Calculated properties

According to r2SCAN-D4/SMD//B3LYP-D4, the aqueous cleavage of the Si-O bond of Si(OH)3-OH by F⁻ (6 further explicit waters, etchant at 1 mol/L, associative path) (remark: this method missed its lab check) has a complexation free energy at 25 °C (reactant complex minus separated reactants) of -3.7 kJ/mol, a G(TS1) − G(separated reactants) for Si–F formation at 25 °C of 31.2 kJ/mol, a ΔG(separated reactants → intermediate adduct) at 25 °C of 19.3 kJ/mol, a Gibbs free energy ΔG at 25 °C of the second transition state, involving cleavage of the Si–O bond and 2 hydrogen transfers, referenced to infinitely separated reactants of 57.2 kJ/mol and a relative free energy of the product complex (PC) at 25 °C, with the sum of the isolated reactants set to zero of 3.8 kJ/mol.

According to ωB97M-V/C-PCM//B3LYP-D4, the aqueous cleavage of the Si-Ge bond of SiH(GeH3)2-GeH3 (a cluster model of SiGe) by OH⁻ with N(CH3)4⁺ (3 further explicit waters, etchant at 1 mol/L, its parts already together, associative path) (remark: this method missed its lab check) has a complexation free energy at 25 °C (reactant complex minus separated reactants) of 42.8 kJ/mol, a G(TS1) − G(separated reactants) for Si–O formation at 25 °C of 38.3 kJ/mol, a relative Gibbs energy of intermediate 1 (adduct, 25 °C, separated reactants = 0) of 9.0 kJ/mol, a second-intermediate free energy referenced to the free reactants (bond broken, entering group bonded to the centre, 25 °C) of 6.0 kJ/mol, a Gibbs free energy change at 25 °C from the isolated reactants to the third transition state (transfer of hydrogen) of 14.2 kJ/mol and a relative free energy of the product complex (PC) at 25 °C, with the sum of the isolated reactants set to zero of -53.8 kJ/mol.

According to PBE0-D3(BJ)/SMD//B3LYP-D4, Si-Ge bond oxidation in SiGe (modeled as a Si(GeH3)(OH)F-GeH3 cluster) by peracetic acid (PAA) in aqueous solution (3 further explicit waters, etchant at 1 mol/L, multistep oxidation) (remark: this method missed its lab check) has a complexation free energy at 25 °C (reactant complex minus separated reactants) of 17.2 kJ/mol, a Gibbs free energy of the first transition state (Si-O bond formation and H transfer) relative to the separated reactants at 25 °C of 44.7 kJ/mol, a ΔG(separated reactants → intermediate adduct) at 25 °C of 42.2 kJ/mol, a ΔG(isolated reactants → TS2) at 25 °C (Ge-O forms while Si-Ge and O-O break in TS2) of 54.5 kJ/mol and a relative free energy of the product complex (PC) at 25 °C, with the sum of the isolated reactants set to zero of -442.9 kJ/mol.

According to ωB97M-V/C-PCM//B3LYP-D4, the aqueous cleavage of the Si-Si bond of SiH2-Si on an edge of a ten-atom cage cut from silicon and capped with H, as on a (100) face (a cluster model of silicon) by F⁻ with NH4⁺ (3 further explicit waters, etchant at 1 mol/L, its parts already together, associative path) (remark: this method missed its lab check) has a complexation free energy at 25 °C (reactant complex minus separated reactants) of 38.5 kJ/mol, a G(TS1) − G(separated reactants) for Si–F formation at 25 °C of 64.7 kJ/mol, a relative Gibbs energy of intermediate 1 (adduct, 25 °C, separated reactants = 0) of 58.8 kJ/mol, a ΔG_TS2 (Si-Si breaking, T = 25 °C, relative to the free reactants) of 91.9 kJ/mol, a second-intermediate free energy referenced to the free reactants (bond broken, entering group bonded to the centre, 25 °C) of 72.8 kJ/mol and a Gibbs free energy of TS3 (Si–O bond formation with H transfer) relative to the separated reactants at 25 °C of 96.6 kJ/mol.